KLuO2 (space group P63/mmc), +4.5% shear strain between [1-100] and [11-20] | B3PW91 | theoretical lowest direct band-gap energy E_dir: 5.600 eV
orthorhombic RuRhAl (space group Cmcm) | LDA | ΔHf: -0.2 eV/atom
In2Ga2TeSeS2 (space group Cm) | rVV10 (remark: doubtful: the gap is so narrow that the bands may be inverted) | harmonic average of the effective mass of holes over crystal directions: 0.169 m₀
tetragonal Sr4Sb2O (space group I4mm) | GGA-PBEsol | bulk modulus K: 42 GPa
GdLaON (space group P2/m) | HSE (remark: doubtful: the cell and its end members may not have kept one structure) | ΔH_mix relative to GdLaO2 (R-3m) and GdLaN2 (R-3m): -57.43 meV per atom
monoclinic GeSn4C (space group Cm) | LAK | electronic density of states near the Fermi level (within about 0.2 eV): 0.113 states/eV per atom
rhombohedral Mg2Cd3S3Se2 (space group R3m), biaxial ε∥ = +1.5%, (0001) plane | HSE (remark: without LO-TO splitting) | highest-frequency Γ mode without LO–TO splitting: 360 1/cm
KBa2InBr6 (space group R3) | GGA-PBEsol | average electron effective mass: 1.31 m₀
CaMgGa3 (space group I-4m2) | WC | electronic density of states near the Fermi level (within about 0.2 eV): 0.235 states/eV per atom
tetragonal LiMg2NS (space group P4/mmm) | HSE | theoretical lowest direct band-gap energy E_dir: 3.326 eV | median energy of optical transitions: 7.064 eV
orthorhombic TaNb2C2 (space group Immm), fixed ZrNb2C2 cell | GGA-PBEsol | electronic density of states near the Fermi level (within about 0.2 eV): 0.463 states/eV per atom | directionally averaged bare plasma frequency: 4.306 eV | direction-averaged ρλ: 13.49 10⁻¹⁶ Ω m²
orthorhombic MoAlO4 (space group Cmmm), fixed MoInO4 cell | MGGAC | largest on-site spin moment: 0.955 μB
rhombohedral Mg3Sc2O6 (space group R3m) | GAM (remark: doubtful: it includes the strain energy of another functional's geometry) | ΔHf: -2.6 eV/atom
KInSe2 (space group I-4m2) | r²SCAN | ΔHf: -1.1 eV/atom
hexagonal Ni3InSn2 (space group P6/mmm), biaxial ε∥ = +1.5%, (0001) plane | SG4 | lowest zone-center optical phonon frequency (negative if imaginary): 83.58 1/cm
CrPb3SeTe3 (space group R3m) | AM05 | magnetic moment per atom: 0.5 μB/atom
hexagonal CaHOI (space group P6_3mc), under 1.5 GPa pressure | r²SCAN | mean atomic volume: 19 Å^3/atom
triclinic NBrCl (space group P-1), biaxial ε∥ = +1.6%, (100) plane | HSE06+D3 | a: 4.103 Å | unit-cell parameter b: 6.762 Å | cell length c: 7.283 Å | crystal density: 2.359 g/cm^3 | mean nearest-neighbour distance: 1.949 Å | shortest Cl nearest-neighbour distance: 2.371 Å
VAl2 (space group Cmmm), on the lattice of TiAl2 | HSE | electronic density of states near the Fermi level (within about 0.2 eV): 0.462 states/eV per atom
SbSO (space group I4/mmm), -2% uniaxial strain along [110] | HSE (remark: doubtful) | theoretical VBM–CBM gap: 0.4 eV
rhombohedral BaPtAl2 (space group R-3m) | r²SCAN | ρλ figure of merit for basal-plane transport: 10.28 10⁻¹⁶ Ω m² | ρλ product along [001]: 34.31 10⁻¹⁶ Ω m²
tetragonal Li2MgGeSe4 (space group I-4) | r²SCAN | average electron effective mass: 0.69 m₀
monoclinic CaTlSbBr2Cl4 (space group C2) | MACE-MPA-0 (machine-learned potential) | mean atomic volume: 37 Å^3/atom
Rb2ZrBr6 (space group Fm-3m), on the lattice of Rb2ZrCl6 | r²SCAN | theoretical lowest direct band-gap energy E_dir: 2.897 eV